Calculated properties

## Si(001)-2×1 surface without adsorbates, gain peak (mostly the As-H stretch of AsH2 bonded to Ge; the higher in wavenumber of 2 such) in the infrared difference spectrum (after less before, reacting groups only, field normal to the surface, 20 cm-1 line width) of the step AsH3(g) → AsH2* + H* (at neighbouring atoms of two dimers in one row (bare Ge and bare Ge)), 2.4 nm² cell
r2SCAN+rVV10 results
remark: not checked against measurements; this method's intensities are noisy on Si and Ge, and weak ones by twofold or more; the product may have lower forms
integrated absorption intensity A gained per cell, as for one IR line of equal height: 4.4 km/mol